PBEsol on HSE06 geometries run on C (space group Fd-3m), Zr on C's site, charge +1, spin 1/2, about Cs symmetry, nucleus: C with 4 C at 1.49 to 1.58 Å and 1 Zr at 2.54 Å, 1.49 Å from the atom with the most spin, mean of 2 alike finished: ¹³C Fermi contact term a = -2.38 MHz, ¹³C anisotropic hyperfine parameter b (A∥ = a + 2b) = 2.98 MHz, net spin within the atom's Voronoi cell = 0.020 electrons
DD-PBE0 on HSE06 geometries run on 4H-carborundum (space group P6₃mc, No. 186), complex formed by Si-site vanadium and a C self-interstitial, 4H polytype, charge +2, spin 1/2, on the quasi-cubic site of Si, about Cs symmetry, nucleus: C with 1 C at 1.46 Å, 3 Si at 1.91 to 2.17 Å and 1 V at 2.13 Å, 2.13 Å from the atom with the most spin finished: ¹³C Fermi contact term a = -9.17 MHz, ¹³C anisotropic hyperfine parameter b (A∥ = a + 2b) = 6.87 MHz, net spin within the atom's Voronoi cell = 0.064 electrons